crystal, space group, theory, result
SmVO3, P21/c, r2SCAN+U, elastic constant (C11) 346 GPa; elastic constant (C12) 121 GPa; elastic constant (C13) 130 GPa; elastic constant (C22) 293 GPa; elastic constant (C23) 165 GPa; elastic constant (C33) 288 GPa
Y2MgCu3Ge4, P-4m2, r²SCAN, elastic constant (C44) 21.8 GPa
Zr2Fe7, C2/m, r²SCAN, elastic constant (C33) 208 GPa
Sc4Au3Ge, R-3m, r²SCAN, elastic constant (C44) 13.3 GPa; elastic constant (C14) -1.8 GPa
Ni5SbAs, P4/mmm, r²SCAN, elastic constant (C66) 41.5 GPa
La2TaMoN5, P21, r²SCAN, elastic constant (C15) -21.9 GPa; elastic constant (C25) 0.3 GPa
La6Mg2CoIr, I4/m, r²SCAN, elastic constant (C66) 15.5 GPa
CrFe2Ru, P4/mmm, r²SCAN, elastic constant (C66) 48.6 GPa
dimanganese nitride, Cmcm, r²SCAN, elastic constant (C44) 105 GPa; elastic constant (C55) 59.1 GPa; elastic constant (C66) 106 GPa
Ca2Pt4Ga3Sn, P-4m2, r²SCAN, elastic constant (C66) 43.6 GPa
ScMo6S8, P1, r²SCAN, elastic constant (C46) 0.5 GPa
Ni6GeTe2, I4mm, r²SCAN, elastic constant (C66) 42.0 GPa
Ba3Ga4, Immm, r²SCAN, elastic constant (C12) 8.0 GPa
HfZr6Nb, Amm2, r²SCAN, elastic constant (C44) 18.2 GPa
Sr2Ag3ZnSn4, P-4m2, r²SCAN, elastic constant (C44) 9.9 GPa
Ba6Ni25S27, Pm-3m, r²SCAN, elastic constant (C44) 16.6 GPa